Calculated properties

A sheet of V2CdBr6 was studied in r2SCAN+rVV10, where its ionization energy equals 5.35 eV. CaAlAsO(11-20) (P6_3mc, hexagonal) (t_film = 3.9 Å) was studied in LDA, where its ionization energy equals 4.92 eV. orthorhombic BeSiN2(100) (Pna2_1, orthorhombic) (t_film = 5.0 Å) was studied in GGA-PBEsol, where its ionization energy equals 5.81 eV. Within HISS, MnGa2O4(010) (C2/m, monoclinic) (t_film = 6.0 Å) (remark: not the ground state) is found to have an ionization energy of 6.45 eV. Within HSE06+D3, an atomically thin sheet of Tl2O2ClBr (Pmm2, orthorhombic) (1 monolayer) (remark: doubtful) is found to have an ionization energy of 8.22 eV. Sr2Zr3O8(110) (C2/m, monoclinic) (t_film = 5.6 Å) was studied in r²SCAN, where its ionization energy equals 5.70 eV. A (11-20)-oriented film of KScSe2 (thickness: approx. 14 Å, indexing: ordered cell, substitution: Ag for outermost K) was studied in GGA-PBEsol, where its ionization energy equals 5.41 eV. Li2RaSnSe4(100) (I-42m, tetragonal) (t_film = 3.6 Å) was studied in TASK, where its ionization energy equals 5.92 eV. An atomically thin sheet of HfZrS2Se2 (Cm, monoclinic) (1 monolayer) was studied in vdW-DF3-opt2, where its ionization energy equals 6.04 eV. The (010) surface of La2ZnTiO6 (P21/c) (8.4 Å film) was studied in GGA-PBEsol, where its ionization energy equals 5.86 eV. Within r2SCAN+rVV10, Cd4HgS4Te(100) (Imm2, orthorhombic) (t_film = 4.2 Å) is found to have an ionization energy of 5.52 eV. KGdTe2(10-10) (R-3m, rhombohedral) (t_film = 7.7 Å) was studied in r²SCAN, where its ionization energy equals 4.66 eV. Within HISS, Ca2CdBi2(010) (Cmc2_1, orthorhombic) (t_film = 17.5 Å) is found to have an ionization energy of 3.44 eV. NpCl3(0001) (P6_3/m, hexagonal) (t_film = 10.5 Å) was studied in HSEsol, where its ionization energy equals 5.78 eV. Within HSE06, La3Co3Sb(0001) (P6_3/m, hexagonal) (t_film = 4.2 Å) (remark: doubtful) is found to have an ionization energy of 2.79 eV. Within r²SCAN, MgCd2ZnSe4(11-20) (P3m1, trigonal) (t_film = 4.2 Å) is found to have an ionization energy of 6.32 eV. Within HISS, the (010) surface of Ca2SnTe3 (Immm) (9.5 Å film) is found to have an ionization energy of 4.94 eV. Within LDA, a (100)-oriented film of Mg2TaN3 (~10 Å slab cut parallel to {11-20} of the hexagonal parent structure, with Ca occupying the outermost Mg sites) is found to have an ionization energy of 3.30 eV. Within r2SCAN+rVV10, ZrRhAs(110) (F-43m, cubic) (t_film = 10.7 Å) is found to have an ionization energy of 3.93 eV. Within r2SCAN+D3(BJ), a sheet of ScSbSe2Te (Cm) (1 layer) (remark: doubtful) is found to have an ionization energy of 4.93 eV. Within LDA, K2SCl4Br2(101) (I4/m, tetragonal) (t_film = 22.7 Å) is found to have an ionization energy of 6.45 eV. The (100) surface of HfO2 (Pmn21) (3.4 Å film) was studied in HSE06, where its ionization energy equals 8.26 eV. Within r²SCAN, InAl3P3Sb(11-20) (R3m, rhombohedral) (t_film = 10.1 Å) is found to have an ionization energy of 5.19 eV. Within r²SCAN, CsPbTlCl6(11-20) (P312, trigonal) (t_film = 14.4 Å) is found to have an ionization energy of 7.14 eV. Within r2SCAN+D3(BJ), a sheet of PbZnTe2 (P3m1) (1 layer) (remark: doubtful) is found to have an ionization energy of 5.80 eV. Within TM, an atomically thin sheet of Mg2Ga2S2Se3 (P-3m1, trigonal) (number of layers: 2) is found to have an ionization energy of 4.99 eV. An atomically thin sheet of AlSCl was studied in LDA (remark: doubtful), where its ionization energy equals 7.67 eV. Within LDA, an atomically thin sheet of ordered HfS1.5Se0.5 (Pm, monoclinic) (number of layers: 3) is found to have an ionization energy of 6.20 eV. Within r²SCAN, CaMgGe(100) (Pnma, orthorhombic) (t_film = 18.5 Å) is found to have an ionization energy of 2.11 eV. Within r²SCAN, a (010) film of Cs2HOCl (about 9 Å thick (on the ordered crystal's own axes)) is found to have an ionization energy of 4.71 eV. TlGaSe2(100) (I4/mcm, tetragonal) (t_film = 15.9 Å) was studied in HSE06, where its ionization energy equals 6.25 eV. ordered RbCl0.8I0.2(100) (C2/m, monoclinic) (t_film = 20.5 Å) was studied in HSE06, where its ionization energy equals 4.91 eV.